Calculated properties

PBEsol run on Ga4PBi3 (P-43m, cubic) finished: enthalpy of formation = 0.01 eV per atom
LDA run on LiSbSe2 (R-3m, rhombohedral) finished: incompressibility = 49 GPa
PBEsol run on AlWTa2 (P4/mmm, tetragonal) finished: incompressibility = 208 GPa
HSEsol run on Pd2InPb3 (Fmm2) finished: N(E) within ~0.2 eV of E_F = 0.331 states/eV per atom
PBEsol run on TaBaO3 (P6_3/mmc, hexagonal) finished: enthalpy of formation = -2.97 eV per atom
PBEsol run on B4Al2PSb5 (P3m1) finished: atomic volume = 20.0 Å³ per atom
PBEsol run on Al4GaP5 (I-4m2, tetragonal) finished: aggregate shear-wave velocity V_S = 4.171 km/s, θ_D from elastic constants = 505.7 K
LDA run on LuN2 (Fm-3m, cubic) finished: enthalpy of formation = -0.09 eV per atom
LDA run on Co3Fe2Mn5 (P4/mmm, tetragonal) (remark: doubtful: the average over energy may be far from the value at the Fermi level itself, and can even change the other way) finished: N(E) within ~0.2 eV of E_F = 0.996 states/eV per atom
MACE-MPA-0 (machine-learned potential) run on CuBaTeO6 (P312, trigonal) finished: G_Hill = 31.35 GPa, Hill-averaged Young's modulus = 83.13 GPa, elastic constant C11 = 150.6 GPa, elastic constant C12 = 69.91 GPa, elastic constant C13 = 44.94 GPa, elastic constant C33 = 111.5 GPa
r2SCAN run on BaSrZr2As4O16 (C2/m), +2.4% shear strain between [010] and [001] finished: strain-induced change in total energy = 0.842 meV atom⁻¹, shear stress τ = 0.714 GPa
LDA run on Al5Ga3N7Sb (P3m1, trigonal) finished: N(E) within ~0.4 eV of E_F = 0.080 states/eV per atom